Simulation summary

Formula, Symmetry, Case, Functional, VBM depth below vacuum [eV]
In4GaP4As, I-4m2, "(100) surface, 8.2 Å film", PBEsol+D3, 5.03
CuPS, Pnma, "(010) face, 3.5 Å film", PBEsol, 5.24
InGa₂BAs₄, Cm, "(010) face, 9.8 Å film", HSE03, 5.19
NiWO₄, P2₁/c, "(001) face, 5.0 Å film", HSEsol, 8.09
GaF₃, -, "(10-10) surface slab, about 7 Å thick, with Cl for the outermost F", HSE06, 9.83
In2AlNP2, Imm2, "(010) surface, 7.9 Å film", r²SCAN+D3(BJ), 4.58
CdCo₂F₆, P-31m, "(10-11) face, 13.2 Å film", PBEsol, 5.31
AgZn₂AlSe₄, I-42m, "(100) face, 11.5 Å film", HSE06, 6.37
Ba₄Bi₂S, C2/m, "(100) face, 12.3 Å film", HISS+SOC, 2.25
alpha-ZrI₂, P2₁/m, "freestanding sheet, 4 layers", LDA, 4.11
ZnMoF₆, R-3, "(11-20) face, 13.0 Å film", GAM, 6.02
Mg₂Cd₂ZnS₅, Cm, "(010) face, 4.0 Å film", PBEsol, 6.30
AuAlS₂, R-3m, "(11-20) face, 12.3 Å film", optB88-vdW, 6.20
Cs2Pt2NiSe4, Fmmm, "(110) surface, 5.7 Å film", HLE16, 4.37
In₂AlAs₃, Imm2, "(010) face, 18.9 Å film", LDA, 5.12
Ba₂CdSb₂, Cmc2₁, "(100) face, 9.7 Å film", PBEsol, 3.62